Formula; Symmetry; System; Functional; Remark; Result
Y3ScO6; R-3; (21-34) surface; band alignment (HSE06, as a correction to r²SCAN); about 0.3 eV less on a face of like energy; "HSE06 VBO for holes coming from InP 0.66 eV; minimum carrier injection barrier from InP at the lowest-energy surface in HSE06 0.66 eV"
monoclinic ZrSnO4; P2/c; (111) surface, against: InP; band alignment (HSE06, as a correction to r²SCAN); about 0.4 eV less on a face of like energy; HSE06 VBO for holes coming from InP 2.90 eV